Within PBEsol ΔSCF on r2SCAN+rVV10 geometries, a surface Zr atom (bonded to 8 O; 1.9 Å below the adsorbate-free surface's top heavy atom) beside intact adsorbed Si(OEt)4 on OH-terminated m-ZrO2(-111) (4.5 bridging OH nm⁻²) (adsorption density 0.75 nm⁻²) (remark: its lab check passed, but had no case like this; a bond of the surface opens; less sure for a transition metal in a compound) is found to have a XPS chemical shift of Zr 3d5/2 from the substrate component of 0.19 eV.